Calculated properties

crystal, space group, case, theory, remark, result
tin segregated at the Cu(111)∥C-terminated 3C-SiC(1̄1̄1̄) coincidence interface, -, "one solute atom per 0.72 nm², matched at 13:9 surface cells, rotated by 13.9°, SiC strained by -1.4% and -1.4%", RPBE, "the same calculation in r2SCAN missed its lab check; an idealized interface, with no sites tried inside the SiC", "free-surface minus interface segregation energy per solute atom (Rice-Wang, negative = embrittling), with the solute on the Cu fracture surface -0.87 eV"
amorphous In-Ga-Zn oxide (In:Ga:Zn = 10:1:1), -, "In atom (bonded to 6 O; 3.09 Å from the defect) at interstitial H (charge -1; as H on metal; nearest metals In at 1.8 Å, In at 2.7 Å, In at 2.7 Å, In at 3.1 Å and In at 3.1 Å)", HSE06 on r2SCAN geometries, "such values missed their lab check, which had only other elements; a learned potential made the glass; usually not the lowest form at this charge", C_Q (e²qQ/h) of ¹¹⁵In -237 MHz
non-crystalline In–Ga–Zn oxide with [In]:[Ga]:[Zn] = 4:1:1, -, "In atom (bonded to 6 O at 2.06 to 2.42 Å), defect-free, quenched sample 4", HSE06 on r2SCAN geometries, "such values missed their lab check, which had only other elements; a learned potential made the glass", C_Q (e²qQ/h) of ¹¹⁵In -346 MHz
AlCl* on Rh(211), -, -, detailed balance with unit sticking on r2SCAN+rVV10//rev-vdW-DF2, the same calculation in rev-vdW-DF2 missed its lab check on binding energies; the slab's lower magnetic state isn't used, log10 of the desorption rate constant in s⁻¹ at 200 °C -33.4; log10 of the desorption rate constant in s⁻¹ at 300 °C -24.9; log10 of the desorption rate constant in s⁻¹ at 400 °C -18.9
1T-CoTe₂, -, r2SCAN structure, r2SCAN+SOC + Boltzmann transport with a constant relaxation time, "the same calculation in r2SCAN missed its lab check on Hall coefficients for a constant mean free path; without dispersion, so weakly bound layers or chains may lie too far apart; so anisotropic that a polycrystal's value can lie far from the mean", "normal Hall coefficient at 295 K (low field along a, negative for n-type conduction) 1.28 ×10⁻¹⁰ m³/C; ordinary Hall coefficient R_0 in the low-field limit (T = 295 K, H ∥ c, negative for electrons) 2.31 ×10⁻¹⁰ m³/C; ordinary Hall effect (OHE) coefficient averaged over orientations at 295 K (weak field, negative for electrons) 1.62 ×10⁻¹⁰ m³/C"
surface decomposition of SiFI* to SiI* + F* on the Si termination of NiSi₂(111), -, -, optB88-vdW//rev-vdW-DF2, not checked against measurements, "surface reaction energy ΔE, each adsorbate in its own cell -0.32 eV"
dissociation step *MoO(C₂H₅)F₃ → *MoOF₃ + *C₂H₅ on the (110) facet of Mo, -, -, rev-vdW-DF2, this method puts whole depositions too far uphill, "surface reaction energy ΔE, each adsorbate in its own cell -0.64 eV"
pristine Ir(111), -, "Cl atom (bonded to 3 Ir of the surface; one of 2 alike) of the adsorbed product of the step MoO2Cl* → MoO2* + Cl* (earlier: MoO2Cl2 dissociates at its bond to Cl), coverage 0.98 per nm²", RPBE ΔSCF on r2SCAN+rVV10 geometries, not checked against measurements; the product may have lower forms, Cl 2p3/2 binding energy shift relative to Cl bonded to Mo in gas-phase MoO₂Cl₂ (work function of the adsorbate-free surface added) -2.28 eV
InGaZnO₄ (amorphous), -, "O atom (bonded to 3 In and 1 Ga; 3.74 Å from the defect) at interstitial H (charge -1; as a hydroxyl; nearest metals Ga at 2.4 Å, Ga at 2.5 Å, Zn at 2.8 Å, Ga at 2.9 Å and Ga at 3.1 Å)", DFT (r2SCAN), "not checked against measurements; a learned potential made the glass; metals trap two of the electrons, and in HSE06 such forms are almost never as stable as charge +1; without the cell's charged background, about 0.2 eV higher per unit of positive charge; with the core hole its sign may differ", initial-state O 1s core-level binding energy shift relative to the O average in the defect-free film 0.00 eV; initial-state oxygen 1s core-electron binding energy minus that of the same atom without the defect 0.08 eV
isolated Sb atom on suspended pristine single-layer h-BN, -, -, RPBE on r2SCAN+rVV10 geometries, the same calculation in r2SCAN+rVV10 missed its lab check, "depth of the deepest binding site below the free-atom energy (positive if bound) -0.11 eV; transition-state energy relative to the isolated atom, for passage through the sheet 9.32 eV"
"TiN(111), with a full layer of O in the places of the next N, and H on one O in three versus methylated amorphous SiO2 (a model of SiOCH), with 2.8 Si-CH3 and 1.4 OH per nm²", -, "initial uptake of bis(ethylcyclopentadienyl)ruthenium with no inhibitor, precursor at 10 Pa", transition-state theory on r2SCAN+rVV10 (no better than guessing on published processes), "this method missed its lab check on sticking probabilities; first steps on ideal surfaces, not a film's selectivity; one patch of a glass that a learned potential made; the slab may have a lower form; this approach missed its lab check on selectivity; uptake on SiOCH may be too high; uptake on oxidised TiN is rough", log10 of the uptake rate on oxidised TiN over that on SiOCH at 250 °C 4.3; log10 of the uptake rate on oxidised TiN over that on SiOCH at 350 °C 2.8
methyl-functionalized amorphous SiO₂ (model of SiOCH) with 2.8 Si-CH₃/nm² and 1.4 OH/nm², -, "inhibitor layer of tris(dimethylamino)(methyl)silane (bound by SiMe(NMe2)3 + H* → SiC5H15N2* + C2H7N), 1.45 nm² cell", HSE06-D3(BJ)//r2SCAN+rVV10, r2SCAN+rVV10 missed its lab check on layers' densities and losses; another form might fill its gaps; one patch of a glass that a learned potential made; the slab may have a lower form, "saturation coverage, until sites run out or further molecules gain over 0.5 eV less than the first 0.7 molecules per nm²"
"vacancy-compensated In-doped Pca2₁ ZrO₂, In on 6.25% of cation sites and vacancies on 1.56% of O sites", -, "stress-free, one quasi-random Zr30In2O63 cell, uniform polarization reversal with the polar and spacer layers swapping roles", DFT (LDA), not checked against measurements, "activation barrier for ferroelectric switching 33.6 meV per formula unit; energy difference between the reversed and initial states at fixed dopant positions 11.7 meV per formula unit; spontaneous polarisation along c, taken as half the switched charge 52.1 μC/cm²"
"hydroxylated monoclinic ZrO2(-111), with 2.3 terminal OH, 2.3 bridging OH and 2.3 H2O per nm²", -, "reaction O-H* + HfCl4 → O-HfCl3* + HCl (first ligand exchange), 1.33 nm² cell", transition-state theory on RPBE//r2SCAN+rVV10, r2SCAN+rVV10 missed its lab check on barriers; a higher saddle may lie on the way; a lower path may exist; other bonds change too, "log10 k for the surface reaction of the adsorbed reactant (k in s⁻¹, 100 °C) 3.7; log10 k for the surface reaction of the adsorbed reactant (k in s⁻¹, 200 °C) 5.7; log10 k for the surface reaction of the adsorbed reactant (k in s⁻¹, 300 °C) 7.0; log10 k for the surface reaction of the adsorbed reactant (k in s⁻¹, 400 °C) 7.9"
single Zn atom on free-standing monolayer 1H-MoS₂ with a single Mo vacancy, -, "where it lands, in a periodic sheet of 80 atoms", r2SCAN+rVV10, -, highest occupied level relative to vacuum on the atom side -5.83 eV; LUMO energy referenced to vacuum at the atom-bearing face -5.55 eV
the gas-phase dissociative ionization e⁻ + TiF(OH)3 → TiF(OH)2 + OH⁺ + 2 e⁻, -, -, PBE0-D3(BJ)//ωB97X-D3(BJ), not checked against measurements, thermochemical reaction threshold ΔE(0 K) 17.36 eV
Al₂Cu, "I4/mcm, tetragonal", "self-supporting film (orientation (110), thickness 0.99 nm), 9 atomic layers, both faces Al-terminated and cut 1.35 Å above the next Al layer, 300 K, current along [001], by projection on atomic spheres", DFT (r2SCAN), -, fraction of the ballistic conductance carried by layer 1 from the top (Al) 11.3 %; fraction of the ballistic conductance carried by layer 2 from the top (Al) 4.6 %; fraction of the ballistic conductance carried by layer 3 from the top (Cu) 25.0 %; fraction of the ballistic conductance carried by layer 4 from the top (Al) 4.8 %; fraction of the ballistic conductance carried by layer 5 from the top (Al) 8.5 %
"aqueous conversion of [Pb(HO2)(H2O)4]⁺ (roughly square pyramidal, singlet, ligand bound by 1 O, protonated at O) to [Pb(HO2)(H2O)2]⁺ (trigonal pyramidal, singlet, ligand bound by 1 O, protonated at O)", -, "balanced by liquid water; ligand, in any protonation state: peroxide", PBE0-D3(BJ)/SMD//B3LYP-D4 with no outer waters, not checked against measurements, standard ΔG at 25 °C -13.3 kJ mol⁻¹
gas-phase reaction SiH3(tBu) → SiH3 + tBu, -, -, a collision-limit estimate on r2SCAN-D4//PBE0-D3(BJ), not checked against measurements, upper limit of log10 k∞ (k∞ in s⁻¹) at 200 °C -12.4; upper limit of log10 k∞ (k∞ in s⁻¹) at 300 °C -6.8; upper limit of log10 k∞ (k∞ in s⁻¹) at 400 °C -3.0
ZrSiO4, I41/amd, Ti on Zr's site, DD-RSH-CAM, less sure for a partly filled d or f shell; this method missed its lab check, transition level ε(0/-) measured from the VBM 4.06 eV; transition level ε(0/-) measured down from the CBM 3.92 eV
"TiCl* on Si-terminated TiSi₂(021) (C49 phase, cell with a < c < b)", -, -, rev-vdW-DF2, this method missed its lab check, formation energy w.r.t. Ti(s) + HCl(g) + H₂(g) -2.64 eV
Cl-terminated Si(110), -, "neutral In atom on Si's site, 1.25 nm² cell", HSE06-D3(BJ)//r2SCAN+rVV10, r2SCAN+rVV10 missed its lab check; includes the strain of a crowded layer; its electronic state is in doubt, "surface segregation energy from the 6th atomic layer, negative if favorable -0.22 eV; ΔE_seg from layer 6 to layer 2, negative when the atom prefers layer 2 -0.01 eV; E_seg (layer 6 → layer 3), negative if favorable -0.06 eV; segregation energy from the sixth to the fourth atomic layer, negative if favourable -0.05 eV; segregation energy from the sixth atomic layer to the top atomic layer, with that site's Cl gone to the gas as ½ Cl2 (negative if favourable) 0.74 eV"
"single Nb atom on Se-deficient freestanding monolayer 1T-PtSe₂, one Se atom removed from the top surface", -, -, HSE06+rVV10 on r2SCAN+rVV10 geometries, the same calculation in r2SCAN+rVV10 missed its lab check, "transition-state energy relative to the isolated atom, for passage through the sheet -3.21 eV"
reaction MoO2Cl2(g) + 5/2 Si2H6(g) → MoSi2(s) + SiCl2(g) + 2 SiO(g) + 15/2 H2(g), -, -, r2SCAN+rVV10//rev-vdW-DF2, "this method missed its lab check, putting depositions too far uphill", "electronic contribution to the reaction energy 1.76 eV; free energy of reaction, ΔG_r, at 200 °C and a partial pressure of 1 bar for each gas -2.39 eV; free energy of reaction, ΔG_r, at 300 °C and a partial pressure of 1 bar for each gas -3.17 eV; free energy of reaction, ΔG_r, at 400 °C and a partial pressure of 1 bar for each gas -3.96 eV"